Calculated properties

Calculations on a beta-MoNi4(100) slab (film 8.5 angstroms in thickness) with DFT-r2SCAN yield a mean nearest-neighbour distance of 2.430 Å, a z_max − z_min of the slab's atomic positions of 7.596 Å and a shortest interatomic distance d_min of 2.385 Å.
With DFT-r2SCAN, we obtain for the (100) surface of La-Ir-Au-Ga compound LaIrAuGa2 (P4/nmm, no. 129) (film 8.6 angstroms in thickness) a mean nearest-neighbour distance of 2.611 Å, a z_max − z_min of the slab's atomic positions of 7.556 Å and a shortest interatomic distance d_min of 2.419 Å.